First-principles data

## O/Os(0001) system at an applied strain of +5%
PET-MAD (a learned potential) results
adsorption energy of oxygen at a coverage of 1/4 ML: -3.93 eV
O adsorption energy (θ = 1/4 → 1/2 ML): -3.38 eV
adsorption energy E_ads of the O added between 1/2 and 1 ML: -2.75 eV
frequency of the oxygen vibration normal to the surface at 1/4 ML coverage: 474 cm^-1

## O/Pd(1 ML)/Co/Ni(111)
PET-MAD (a learned potential) results
adsorption energy of oxygen at a coverage of 1/4 ML: -2.59 eV
O adsorption energy (θ = 1/4 → 1/2 ML): -0.302 eV
adsorption energy E_ads of the O added between 1/2 and 1 ML: 2.47 eV
frequency of the oxygen vibration normal to the surface at 1/4 ML coverage: 345 cm^-1